{"compound": "AlF3* → AlF2* + F* on Ru(0001)", "method": "optB88-vdW//rev-vdW-DF2", "remark": "the same calculation in rev-vdW-DF2 missed its lab check", "activation barrier relative to the adsorbed reactant [eV]": 1.04, "transition-state energy referenced to the vapour-phase reactant [eV]": -0.55}
{"compound": "ReBr4⁻ + Br dissociation channel of electron attachment to an isolated ReBr5 molecule", "method": "B2GP-PLYP-D3(BJ)//ωB97X-D3(BJ)", "remark": "not checked against measurements", "reaction threshold energy from thermochemistry at 0 K [eV]": -1.01}